Simulation summary

## Ba3Zn5In2O11 (space group F-43m, #216)
the study of doping limits (r2SCAN, against HSE06's band edges) results
n-type doping limit below the conduction band minimum: -0.30 eV
E_pin(p-type) − E_VBM: 0.74 eV

## Ba3In2O5Cl2 (space group I4/mmm, #139)
the study of doping limits (r2SCAN, against HSE06's band edges) results
n-type doping limit below the conduction band minimum: 0.07 eV
E_pin(p-type) − E_VBM: 0.54 eV

## La2Sn2O7 (space group Fd-3m)
the study of doping limits (r2SCAN, against HSE06's band edges) results
n-type doping limit below the conduction band minimum: 0.11 eV
E_pin(p-type) − E_VBM: 0.99 eV

## Ca2AgTaO6 (space group P21/m, #11)
the study of doping limits (r2SCAN, against HSE06's band edges) results
n-type doping limit below the conduction band minimum: -0.77 eV
E_pin(p-type) − E_VBM: 1.34 eV
lower of the n-type and p-type doping limits: -0.77 eV

## Cu2HgGeSeS3 (space group Cm, #8)
the study of doping limits (r2SCAN, against HSE06's band edges) results
n-type doping limit below the conduction band minimum: 0.14 eV
E_pin(p-type) − E_VBM: 0.18 eV

## α-dysprosium(III) sulfide
the study of doping limits (r2SCAN, against HSE06's band edges) results
n-type doping limit below the conduction band minimum: -1.12 eV
E_pin(p-type) − E_VBM: 0.09 eV

## RbAgHfTe3 (space group P21/m, #11)
the study of doping limits (r2SCAN, against HSE06's band edges) results
n-type doping limit below the conduction band minimum: -0.067 eV
E_pin(p-type) − E_VBM: -0.62 eV

## GaAlN2 (space group P3m1, #156)
the study of doping limits (r2SCAN, against HSE06's band edges) results
n-type doping limit below the conduction band minimum: -0.47 eV
E_pin(p-type) − E_VBM: 0.30 eV
lower of the n-type and p-type doping limits: -0.47 eV

## stannite Ag2CdGeSe4
the study of doping limits (r2SCAN+rVV10, against HSE06's band edges) results
n-type doping limit below the conduction band minimum: 0.14 eV
E_pin(p-type) − E_VBM: 0.18 eV

## SrB4Se7 (space group Pmn21, #31)
the study of doping limits (r2SCAN, against HSE06's band edges) results
n-type doping limit below the conduction band minimum: 1.57 eV
E_pin(p-type) − E_VBM: -0.11 eV
higher of the two doping limits, each measured into the gap from its band edge: 1.57 eV

## InAsSe (space group Pnma)
the study of doping limits (r2SCAN+rVV10, against HSE06's band edges) results
n-type doping limit below the conduction band minimum: -0.09 eV
E_pin(p-type) − E_VBM: -0.12 eV

## chalcopyrite CuBSe2 (space group I-42d, #122)
the study of doping limits (r2SCAN+rVV10, against HSE06's band edges) results
n-type doping limit below the conduction band minimum: 1.83 eV
E_pin(p-type) − E_VBM: -1.02 eV

## ErWB4 (space group Pbam)
the study of doping limits (r2SCAN, against HSE06's band edges) results
n-type doping limit below the conduction band minimum: -0.97 eV
E_pin(p-type) − E_VBM: -1.21 eV

## W7MoSe16 (space group P-6m2, #187)
the study of doping limits (r2SCAN+rVV10, against HSE06's band edges) results
n-type doping limit below the conduction band minimum: -0.96 eV
E_pin(p-type) − E_VBM: -1.70 eV
lower of the n-type and p-type doping limits: -1.70 eV

## Ag2MgSiTe4 (space group I-42m, #121)
the study of doping limits (r2SCAN, against HSE06's band edges) results
n-type doping limit below the conduction band minimum: 0.891 eV
E_pin(p-type) − E_VBM: 0.05 eV

## CsNd2CuS4 (space group Cmcm, #63)
the study of doping limits (r2SCAN, against HSE06's band edges) results
n-type doping limit below the conduction band minimum: -0.03 eV
E_pin(p-type) − E_VBM: -0.25 eV

## Ba4SrZr5O15 (space group R-3m)
the study of doping limits (r2SCAN, against HSE06's band edges) results
n-type doping limit below the conduction band minimum: -0.36 eV

## CuHg2BSe4 (space group I-4, #82)
the study of doping limits (r2SCAN, against HSE06's band edges) results
n-type doping limit below the conduction band minimum: 0.25 eV
E_pin(p-type) − E_VBM: -0.02 eV
lower of the n-type and p-type doping limits: -0.02 eV

## In2GeSe (space group I-42d, #122)
the study of doping limits (r2SCAN+rVV10, against HSE06's band edges) results
n-type doping limit below the conduction band minimum: -0.69 eV
E_pin(p-type) − E_VBM: 0.37 eV

## Ge2ON2 (space group Cmc21, #36)
the study of doping limits (r2SCAN, against HSE06's band edges) results
n-type doping limit below the conduction band minimum: 0.05 eV
E_pin(p-type) − E_VBM: 1.77 eV

## magnesite (magnesium carbonate)
the study of doping limits (r2SCAN+rVV10, against HSE06's band edges) results
n-type doping limit below the conduction band minimum: 1.79 eV
E_pin(p-type) − E_VBM: 0.28 eV

## Ag2InAlSe4 (space group I-4)
the study of doping limits (r2SCAN+rVV10, against HSE06's band edges) results
n-type doping limit below the conduction band minimum: 0.34 eV
E_pin(p-type) − E_VBM: 0.10 eV

## Cu2GaAlO4 (space group P-3m1)
the study of doping limits (r2SCAN, against HSE06's band edges) results
n-type doping limit below the conduction band minimum: 1.093 eV
E_pin(p-type) − E_VBM: -0.75 eV

## Ag2CdGeS4 (space group Pmn21, #31)
the study of doping limits (r2SCAN, against HSE06's band edges) results
n-type doping limit below the conduction band minimum: 0.36 eV
E_pin(p-type) − E_VBM: 0.20 eV